First-principles data

Crystal  Symmetry  Functional  Magnetic moment [μB per atom]
NiScTe  Pnma  DFT-r2SCAN  0.0